Calculated properties

compound, theory, remark, adsorption energy relative to the free atom (negative = bound) [eV]
a single B adatom on Rh(100), RPBE, not checked against measurements, -7.110
isolated Zr atom on Ru(0001) precovered with 1 ML of fcc-site H, r²SCAN+rVV10, this method missed its lab check on metal adatoms, -6.024
single Ni adatom on clean Si(100)-p(2×2) with buckled dimers, PBEsol, "the same calculation in r2SCAN+rVV10 missed its lab check on metal adatoms; the adatom is metastable, as it's lower once it enters or rearranges the surface; it lies within the top layers, so is no ordinary adatom", -5.041
single Al adatom on Al(111) with 25% of the surface-layer atoms replaced by Ag, r²SCAN+rVV10, this method missed its lab check on metal adatoms; the added element's arrangement is assumed, -2.722
single Co adatom on Mo(110) with Mg in a quarter of its top layer, r²SCAN+rVV10, this method missed its lab check on metal adatoms; functionals disagree on its spin; the added element's arrangement is assumed, -4.348
a single Cu adatom on Pt(111) under 3% of biaxial tension, PBEsol, the same calculation in r2SCAN+rVV10 missed its lab check on metal adatoms, -3.747